DFT results

Compound, Space group, System, Theory, Remark, Mean electron effective mass [m_e], measured
PbZrO3, P4mm, -, DFT (LDA), -, 0.31, -
Pb2F3Cl, "R3m, rhombohedral", -, DFT-PBEsol, -, 0.81, -
Sc2In3AlN6, Cm, -, DFT (LDA), -, 0.16, -
AlIn4PAs4, "Cm, monoclinic", -2% biaxial strain in the (010) plane, DFT-r2SCAN, -, 0.06, -
ZrAl2CaO6, "R32, rhombohedral", -, DFT-PBE, -, 1.81, -
MoWTe4, "P-3m1, trigonal", -, DFT-PBE, -, 0.53, -
Zn2MnS3, "I-4m2, tetragonal", -, r2SCAN+rVV10, -, 0.50, -
SnNa2CSiO7, "P2_1/m, monoclinic", -, DFT-PBEsol, -, 0.59, -
Zr2SrBaO6, "Amm2, orthorhombic", -, DFT-PBE, -, 0.53, -
Ge3SiO8, C2/m, -, DFT-PBEsol, -, 0.28, -
Ba3ZrTi2O9, Cmmm, +0.8% uniaxial strain along [100], PW91, doubtful: the result may have an error that comes from the set-up or the analysis, 0.63, -
Ba2SrTi3O9, P-3m1, -, r2SCAN+rVV10, -, 0.63, -
KMgScN2, P-4m2, -, DFT-PBEsol, -, 0.40, -
GaLiC, "P6_3/mmc, hexagonal", -, DFT-PBE, -, 0.27, -
AgTaO3, Pm-3m, -3% biaxial strain in the (001) plane, DFT (LDA), -, 0.34, -
C40 CrSi2, -, -1.2% uniaxial strain along [0001], DFT-PBE, -, 0.88, "unstrained CrSi2 (C40, P6222): electron mass 20.2 m_e (density-of-states)"
CdPbSe2, "R-3m, rhombohedral", -, DFT-PBE, -, 0.18, -
TiVO4, P21/m, -3% biaxial strain in the (100) plane, DFT-PBE, doubtful: the gap is so narrow that the bands may be inverted, 1.26, -
GeSb2STe3, -, "two-dimensional (2D) nanosheet, -1.5% uniaxial strain in its plane, at right angles to a shortest lattice vector", DFT-PBEsol, doubtful, 0.25, -
Zn5S4Se, "R3m, rhombohedral", -, r2SCAN+D4, -, 0.18, -
cubic AlSb, -, -1.5% biaxial strain in the (001) plane, r2SCAN+rVV10, -, 0.30, "unstrained AlSb (zincblende, F-43m): electron mass 0.39 m_e"
ZnMg6S7, "R-3m, rhombohedral", -, DFT-PBE, -, 0.41, -
Mo4SSe7, "Cm, monoclinic", -0.8% uniaxial strain along [010], GFN1-xTB (tight binding), doubtful: it relaxed to a cell whose proportions differ from the given one's by over 8%, 1.07, -
SbNi2AlO6, R3, -, DFT-PBE, -, 0.36, -
Na2TaNbO6, R3, -, DFT-PBEsol, -, 0.71, -
CdSnGe2O7, C2, -, DFT-r2SCAN, -, 0.27, -
ferroelectric NbLiO3, -, +1% uniaxial strain along [1-100], GLLB-SC, doubtful, 1.56, -
MgGaAlO4, "R3m, rhombohedral", at 9 GPa, DFT-PBEsol, -, 0.32, -
NbBiSr2O6, "I4/m, tetragonal", at 5 GPa, mBJ, -, 0.68, -
Li7NbO6, R3, +1% biaxial strain in the (0001) plane, DFT-PBE, doubtful, 2.60, -
Al3YN4, "Pm-3m, cubic", -, DFT-PBE, -, 0.32, -
GaBP2, "P-6m2, hexagonal", -, DFT-r2SCAN, doubtful: the gap is so narrow that the bands may be inverted, 0.12, -